crystal  symmetry  system  method  remark  result  experiment
ScIn₂CrO₆  #146  Ga_In defect (site 2 of 2), 1 in every 8 substituted  DFT-HSE06  -  theoretical largest gap near E_F 3.648 eV; theoretical ε(lowest unoccupied) − ε(highest occupied) 3.648 eV; total magnetization of the cell 12 μB; maximum spin magnetic moment on a single atom 2.625 μB  -
Pd7Ni  Fm-3m  neutral Pd vacancy (next to 12 Pd), 32-atom cell  DFT-PBEsol  -  density of states N(E) averaged over approximately E_F ± 0.4 eV 1.584 states/eV per atom; spin polarization P close to the Fermi level -28.31 %; maximum spin magnetic moment on a single atom 0.945 μB  -
AgCu₂I₄  #111  -  DFT-r2SCAN  -  a 5.987 angstrom; cell length c 6.359 angstrom  -
Ti₂Mo₂Rh  #139  -  DFT-HSE06  -  density of states N(E) averaged over approximately E_F ± 0.2 eV 0.265 states/eV per atom  -
ScNbSi  #139  -  SevenNet-0 (machine-learned potential)  -  lowest zone-center optical phonon frequency (negative if imaginary) 135.8 cm-1  -
MgTi₂Nb(110) surface  #123  d_slab = 11.7 Å  mTASK  doubtful: the run may have ended in a false, metastable or unconverged electronic or spin state  vacuum work function 3.81 eV  -
Pb₃S₂Te  #12  -  HSE12s  -  theoretical VBM–CBM gap 0.61 eV  -
NbPtB  #63  neutral V_Nb defect, vs. pure elements, 30 atoms/cell  DFT-PBEsol  -  formation enthalpy 4.24 eV  -
In4Ga4As3Sb5  P1  S substituting for As (site 2 of 2), 1 in 6  DFT-r2SCAN  doubtful  substitutional energy -0.11 eV  -
Ta₃WC₃  #160  neutral V_Ta defect (site 2 of 3), vs. pure elements, 28 atoms/cell  DFT-HSE06  doubtful: it includes the strain energy of another functional's geometry  formation enthalpy 4.42 eV  -
Al₂InGaN₄  #82  -  MACE-MPA-0 (machine-learned potential)  -  S-wave velocity of the polycrystalline material 4.327 km s⁻¹; Debye temperature from elastic constants 625.6 K  -
Hf₂Co₂In(100) surface  #127  d_slab = 10.6 Å  HSEsol  -  density of states N(E) averaged over approximately E_F ± 0.2 eV 0.441 states/eV per atom  -
lanthanum fluoride  #165  Br_F defect (next to 8 F and 4 La), 1 in every 18 substituted  DFT-r2SCAN  -  theoretical largest gap near E_F 5.343 eV; theoretical ε(lowest unoccupied) − ε(highest occupied) 5.343 eV  undoped LaF3 (P-3c1): band gap 10.0 eV (approximate value)
InAlAsSb  #160  Sn_Sb defect (next to 1 Al and 3 In), 1 in every 8 substituted  r2SCAN+rVV10  -  substitutional energy 0.73 eV  -
YTi6Sn4  R-3m  (10-11) surface, 4.8 Å film  DFT-HSE06  -  vacuum work function 4.09 eV  -
BaAuIn₃  #107  neutral Auᵢ defect, calculated in a cell of 25 atoms  DFT-PBEsol  -  density of states N(E) averaged over approximately E_F ± 0.4 eV 0.389 states/eV per atom  -